Computed values

HSE06 + SOC gives GaAs/In0.125Ga0.875As0.9375P0.0625 on GaAs(110) an electron barrier from the first layer into the second of -0.091 eV, a hole barrier from the first layer into the second of -0.038 eV, a calculated first layer's gap of 1.304 eV and a calculated second layer's gap of 1.176 eV.
r2SCAN+rVV10 predicts that F-43m BeTe(110) on F-43m CuBr(110) (remark: not checked against measurements) has a valence offset (film less substrate) of 0.01 eV and a conduction offset (film less substrate) of 1.18 eV.